DFT results

r²SCAN run on Mg2Ge3O8 (C2/m) finished: elastic constant C11 = 250 GPa, elastic constant C12 = 61.1 GPa, elastic constant C13 = 104 GPa, elastic constant C22 = 366 GPa, elastic constant C23 = 114 GPa, elastic constant C33 = 307 GPa
r2SCAN+rVV10 run on RbBrCl2 (R-3m) finished: elastic constant C11 = 29.2 GPa, elastic constant C12 = 12.9 GPa, elastic constant C13 = 5.7 GPa, elastic constant C33 = 50.5 GPa, elastic constant C44 = 7.1 GPa, elastic constant C14 = 4.0 GPa
r2SCAN+rVV10 run on C14H14O2S (Pc) finished: elastic constant C11 = 18.9 GPa, elastic constant C12 = 8.7 GPa, elastic constant C13 = 6.2 GPa, elastic constant C22 = 17.2 GPa, elastic constant C23 = 6.6 GPa, elastic constant C33 = 20.4 GPa
r²SCAN run on intermetallic MoRh4Zn3 (P4/mmm) finished: elastic constant C11 = 330 GPa, elastic constant C12 = 125 GPa, elastic constant C13 = 195 GPa, elastic constant C33 = 261 GPa, elastic constant C44 = 95.7 GPa, elastic constant C66 = 63.6 GPa